Simulation summary

Compound & System & Method & Remark & Result \\
\hline
Si dangling bond back-bonded to three Si atoms near the Al$_{2}$O$_{3}$/Si(001) interface & 0.5 Å into the Si from interface 2, the lower (001) face of Si against Al2O3, total charge 0, reaction: Si-H + HF → Si-F + H2 & HISS & one path at one site in one model; not checked against measurements & forward barrier height 1.52 eV; energy of the transition state relative to the final state 2.08 eV; energy change of the reaction (products minus reactants) -0.56 eV \\
near-interface Ga dangling bond backed by three N, Al$_{2}$O$_{3}$ on Al$_{0.25}$Ga$_{0.75}$N(0001) & 0.9 Å into the Al0.25Ga0.75N from interface 1, the Ga face, (0001), of Al0.25Ga0.75N against Al2O3, total charge 0, reaction: among the atoms of Ga-F + H2O, a step that breaks Ga-F, O-Al, Al-F and O-H and forms O-H, Al-O and Al-F & HSE06 hybrid DFT & one path at one site in one model; a more direct path may be much lower; the reactants have a lower arrangement; not checked against measurements & forward barrier height 0.85 eV \\
a Si dangling bond (backed by three Si) near the interface of HfSiO4 on Si(001) & 0.6 Å into the Si from interface 1, the upper (001) face of Si against HfSiO4, total charge 0, reaction: Si-H + H2O → Si-OH + H2 & HISS & one path at one site in one model; not checked against measurements & forward barrier height 2.33 eV; energy of the transition state relative to the final state 1.65 eV; energy change of the reaction (products minus reactants) 0.68 eV \\
two-Al-backed O dangling-bond trap near the amorphous Al$_{2}$O$_{3}$/single-layer MoS$_{2}$ interface & 1.7 Å into the amorphous Al2O3 from interface 1, total charge 0, reaction: O-H + H′2 → O-H′ + HH′ & HSE06+D3(BJ) & one path at one site in one model; an end point may not be fully relaxed; the path dips below its start; not checked against measurements & forward barrier height 1.00 eV; energy change of the reaction (products minus reactants) -0.14 eV \\
In dangling-bond defect (two In–P back bonds, one In–O) in the interfacial region of Al$_{2}$O$_{3}$ on In-terminated InP(001) & 0.4 Å into the InP from interface 2, the lower cation-terminated (001) face of InP against Al2O3, total charge 0, reaction: In-H → H in one of that atom's back bonds & r2SCAN meta-GGA & one path at one site in one model; the bonds that change differ from those named; not checked against measurements & forward barrier height 1.20 eV \\
SiO$_{2}$ on fully strained Si$_{0.5}$Ge$_{0.5}$(001) (a$_{∥}$ = a_Si) & Si dangling bond (backed by two Si and one Ge, a model of the Pb1 centre) near the interface, 1.0 Å into the Si0.5Ge0.5 from interface 1, total charge 0, reaction: Si-H → H in one of that atom's back bonds & RPBE & one path at one site in one model; the same calculation in HSE06 missed its lab check & forward barrier height 1.77 eV \\
O vacancy close to the SiO$_{2}$/Al$_{0.25}$Ga$_{0.75}$N interface for the two polar orientations of Al$_{0.25}$Ga$_{0.75}$N & 5.9 Å into the amorphous SiO2 from interface 1, the metal face, (0001), of Al0.25Ga0.75N against SiO2, total charge 0, reaction: among the atoms of Si-Si + H2, a step that breaks H-H and forms Si-H and Si-H & HSE06 hybrid DFT & one path at one site in one model; a more direct path may be much lower; may include a change elsewhere in the stack; the reactants have a lower arrangement; not checked against measurements & forward barrier height 1.53 eV \\
Si dangling bond back-bonded to three Si atoms near the HfO$_{2}$/Si(001) interface & 0.7 Å into the Si from interface 2, the lower (001) face of Si against HfO2, total charge 0, reaction: Si-H + H′2 → Si-H′ + HH′ & r2SCAN+rVV10 & one path at one site in one model; the same calculation in HSE06 missed its lab check & forward barrier height 1.81 eV; energy of the transition state relative to the final state 1.46 eV; energy change of the reaction (products minus reactants) 0.36 eV \\
V_O near the a-SiO$_{2}$/β-Ga$_{2}$O$_{3}$($\bar{2}$01) interface & 2.9 Å into the β-Ga2O3 from interface 1, total charge 0, reaction: the O vacancy + H2 → 2 H on its cations & r2SCAN meta-GGA & one path at one site in one model; not checked against measurements & forward barrier height 0.38 eV; energy of the transition state relative to the final state 1.41 eV; energy change of the reaction (products minus reactants) -1.03 eV \\
Ge dangling bond back-bonded to three Ge atoms near the HfO$_{2}$/Ge(001) interface & 0.6 Å into the Ge from interface 1, the upper (001) face of Ge against HfO2, total charge 0, reaction: Ge• + H2O → Ge-OH + H & RPBE & one path at one site in one model; the released atom ends up bonded, not free; not checked against measurements & forward barrier height 0.63 eV; energy of the transition state relative to the final state 0.08 eV; energy change of the reaction (products minus reactants) 0.55 eV \\
Ge dangling bond (O_3≡Ge•) near the nitrided GeO$_{2}$/Ge(001) interface & 5.1 Å into the amorphous GeO2 from interface 1, total charge 0, reaction: Ge• + H2O → Ge-OH + H & r2SCAN meta-GGA & one path at one site in one model; the released atom ends up bonded, not free; not checked against measurements & forward barrier height 1.61 eV; energy of the transition state relative to the final state 1.50 eV; energy change of the reaction (products minus reactants) 0.11 eV \\
O vacancy near the interface of SiO$_{2}$ on the (0001) and (000-1) faces of 4H-SiC & 3.1 Å into the amorphous SiO2 from interface 1, the Si face, (0001), of 4H-SiC against SiO2, total charge 0, reaction: Si-Si + a free H atom → Si• + H-Si, or a bridge of H & HISS & one path at one site in one model; the reactants have a lower arrangement; not checked against measurements & forward barrier height 1.16 eV; energy change of the reaction (products minus reactants) -1.22 eV \\
Si dangling bond back-bonded to two O atoms and one Si atom near the SiO$_{2}$/Si$_{0.75}$Ge$_{0.25}$(110) interface (Si$_{0.75}$Ge$_{0.25}$ strained to Si) & 1.4 Å into the amorphous SiO2 from interface 1, total charge 0, reaction: Si• + H2S → Si-SH + H & HISS & one path at one site in one model; the bonds that change differ from those named; the released atom ends up bonded, not free; an end point may not be fully relaxed; more than one step, with one saddle converged; the path dips below its start; not checked against measurements & forward barrier height 0.30 eV \\
V_O near the interface of orthorhombic Hf$_{0.5}$Zr$_{0.5}$O$_{2}$ with its (100) face on amorphous SiO$_{2}$ & 3.0 Å into the orthorhombic Hf0.5Zr0.5O2 from interface 1, total charge +2, reaction: H in the O vacancy + H on a nearby anion → the vacancy + H2 & HSE06 hybrid DFT & one path at one site in one model; the reactants have a lower arrangement; not checked against measurements & forward barrier height 0.59 eV; energy change of the reaction (products minus reactants) 0.24 eV \\
O vacancy close to the SiO$_{2}$/GaN interface for the two polar orientations of GaN & 3.0 Å into the amorphous SiO2 from interface 1, the Ga face, (0001), of GaN against SiO2, total charge 0, reaction: Si-Si + H2O → Si-OH + H-Si & HSE06 hybrid DFT & one path at one site in one model; may include a change elsewhere in the stack; not checked against measurements & forward barrier height 1.10 eV; energy of the transition state relative to the final state 1.79 eV; energy change of the reaction (products minus reactants) -0.69 eV \\
Ge dangling bond back-bonded to two Ge and one O near the Al$_{2}$O$_{3}$/Ge(001) interface & 0.3 Å into the Ge from interface 2, the lower (001) face of Ge against Al2O3, total charge 0, reaction: Ge-H → bare Ge + H on a nearby anion & HSE06 hybrid DFT & one path at one site in one model; not checked against measurements & forward barrier height 0.46 eV \\